Computed values

| compound | symmetry | case | theory | result | observed |
|---|---|---|---|---|---|
| CsCl-type caesium iodide | - | after r2SCAN+rVV10 structural relaxation | QSGW | calculated band gap 7.02 eV | band gap 6.4 eV (B2 (CsCl type), at zero pressure) |
| MnNi | P4/mmm | - | r2SCAN0 | magnetic moment 2.50 μB/atom | - |
| chalcopyrite zinc germanium diphosphide | I-42d | - | LAK | isotropic shear modulus 53.1 GPa; Young's modulus (isotropic average) 130 GPa; polycrystalline Poisson's ratio ν 0.222; elastic stiffness coefficient c11 126 GPa; elastic stiffness coefficient c12 55.3 GPa; elastic stiffness coefficient c13 52.7 GPa | - |
| thallium arsenic selenide (Tl3AsSe3) | R3m | - | rev-vdW-DF2 | bulk modulus K 22 GPa | - |